Computed values

GGA-PBE run on Tb2Co21B6 (Fm-3m) finished: E_form = -0.2 eV/atom
PET-OMat-S (machine-learned potential) run on trigonal ZrCr2MoN4 (P3m1, No. 156) (remark: not the ground state) finished: E_form = -0.7 eV/atom
WC run on monoclinic Cd2SSe (Cm, No. 8), Cm order with 50% unlike pairs finished: E_form = -0.6 eV/atom
GGA-PBEsol run on tetragonal RbLaSn2O6 (P4/mmm, No. 123) finished: E_form = -2.2 eV/atom
r²SCAN run on InAl6Sb5As2 (Imm2) (remark: doubtful: it includes the strain energy of another functional's geometry) finished: E_form = -0.3 eV/atom
GGA-PBE run on orthorhombic Y2CoC4 (Ibam, No. 72) finished: E_form = -0.3 eV/atom
revTPSS run on WSeS (P-3m1) (remark: doubtful: it includes the strain energy of another functional's geometry) finished: E_form = -0.7 eV/atom
PET-OMat-S (machine-learned potential) run on rhombohedral MgZnNI (R3m, No. 160) finished: E_form = -0.3 eV/atom
MACE-MPA-0 (machine-learned potential) run on tetragonal Mg5ZnS6 (P4/mmm, No. 123) finished: E_form = -1.3 eV/atom
GGA-PBEsol run on tetragonal Cu5Co4Ni (P4/mmm, No. 123) (remark: doubtful) finished: E_form = 0.2 eV/atom
PET-OMat-S (machine-learned potential) run on Ti5Al2C3 (R-3m) finished: E_form = -0.8 eV/atom
LAK run on alpha-ZrSi (Pnma, No. 62) (remark: doubtful: it includes the strain energy of another functional's geometry) finished: E_form = -0.9 eV/atom [observed: formation enthalpy = -37 kcal/mol (FeB type, 298 K)]
vdW-DF-cx run on monoclinic Re4S5Se3 (Pm, No. 6) (remark: doubtful: it includes the strain energy of another functional's geometry) finished: E_form = -0.4 eV/atom
r²SCAN run on Cd2Hg2S3Te (P3m1) finished: E_form = -0.4 eV/atom
r²SCAN run on antiperovskite Ca3SnO (Pm-3m) finished: E_form = -1.8 eV/atom
r²SCAN run on monoclinic PbCd5S2Se4 (Cm, No. 8) finished: E_form = -0.7 eV/atom
MACE-MPA-0 (machine-learned potential) run on CdCuGa4O8 (F-43m) finished: E_form = -1.7 eV/atom
PET-OMAD-S (machine-learned potential) run on orthorhombic HfTaSiGe (Pmm2, No. 25) (remark: doubtful: it relaxed to a cell whose proportions differ from the given one's by over 8%) finished: E_form = -0.4 eV/atom
TPSS run on cubic Ti4CN3 (Pm-3m, No. 221) finished: E_form = -1.6 eV/atom
DFT-LDA run on monoclinic SnO2 (C2/c, No. 15) finished: E_form = -1.5 eV/atom [observed: SnO2 (tetragonal, P42/mnm): formation enthalpy = -580.7 kJ/mol (298 K)]
GGA-PBEsol run on ZrTa2Nb2N5 (I4/mmm) finished: E_form = -1.3 eV/atom
GGA-PBEsol run on orthorhombic AuCuSn2 (Pmma, No. 51) finished: E_form = -0.1 eV/atom
GGA-PBEsol run on SrBaZr2O6 (P4/mmm) (remark: doubtful: it includes the strain energy of another functional's geometry) finished: E_form = -3.4 eV/atom
MACE-MPA-0 (machine-learned potential) run on AuNiZn2 (Fm-3m) finished: E_form = -0.2 eV/atom
r²SCAN run on L12 TaRh3 (remark: doubtful: it includes the strain energy of another functional's geometry) finished: E_form = -0.6 eV/atom
SevenNet-l3i5 (machine-learned potential) run on TaNb2N3 (I4/mmm) (remark: doubtful: it relaxed to a cell whose proportions differ from the given one's by over 8%) finished: E_form = -0.9 eV/atom
PET-OMAD-S (machine-learned potential) run on monoclinic Sc3SbSeTe5 (Cm, No. 8) finished: E_form = -1.0 eV/atom
MACE-MPA-0 (machine-learned potential) run on NbWMo (P3m1) finished: E_form = -0.1 eV/atom
SevenNet-0 (machine-learned potential) run on monoclinic SnSi7C8 (Cm, No. 8) finished: E_form = -0.1 eV/atom
PBE+U run on orthorhombic Li2MnCu2O4 (Cmcm, No. 63) finished: E_form = -1.5 eV/atom
optB88-vdW run on hexagonal ReSSe (P6_3mc, No. 186) finished: E_form = -0.3 eV/atom
r²SCAN run on monoclinic BaPbZr2O6 (Cm, No. 8) finished: E_form = -3.1 eV/atom